compound & space group & system & method & γ_surf [J/m2] \\
\hline
AuBaSbTe3 & P2_1/m, monoclinic & (11-1) surface plane, terminated by 2 Te, with Au beneath & r2SCAN+rVV10 & 0.4 \\
SrPd & Cmcm & (110) surface, ending in Sr over Pd & r2SCAN & 0.8 \\
BiRhGeO6 & P-31c & (0001) surface, ending in half a plane of Bi over 3 O & r2SCAN & 0.6 \\
half-Heusler BiNiY & F-43m, cubic & (100) surface plane, terminated by half a layer of Ni, with YBi beneath & r2SCAN & 1.2 \\